First-principles data

[r²SCAN] ZrAuZn4(0001) surface (No. 191), top layer Au, then 2 Zn: work function = 3.88 eV
[r²SCAN] TlMo6S8(01-12) surface (No. 148), top layer half a plane of S, then Mo: work function = 5.30 eV
[r²SCAN] Ta2C(001) surface (No. 62), top layer half a plane of Ta, then C, C and 4 Ta: work function = 3.92 eV
[r²SCAN] CaNi4B(10-10) surface (No. 191), top layer Ca2Ni2, then NiB: work function = 3.50 eV
[r²SCAN] K2SrIn7(010) surface (No. 63), top layer K2Sr, then 2 In: work function = 2.83 eV
[r²SCAN] GdPtP(10-10) surface (No. 187), top layer Gd, then Pt: work function = 2.93 eV
[r²SCAN] RuSb (Pnma), (100) surface, ending in half a plane of Sb over Sb: work function = 4.61 eV
[r²SCAN] Cu3Au-type Mg3In(110) surface, top layer half a plane of MgIn, then 2 Mg: work function = 3.76 eV